First-principles data

Zr$_{2}$Cu (I4/mcm, #140) by r²SCAN -> plasma frequency 3.64 eV, rms Fermi velocity 2.66 ×10⁵ m/s, resistivity times mean free path 10.9 ×10⁻¹⁶ Ω m², lowest plasma frequency 3.58 eV, highest plasma frequency 3.76 eV, resistivity times mean free path along best axis 10.6 ×10⁻¹⁶ Ω m²
La$_{3}$Ni$_{2}$Ag$_{2}$Si$_{4}$ (Immm, #71) by r²SCAN -> resistivity times mean free path along worst axis 37.2 ×10⁻¹⁶ Ω m²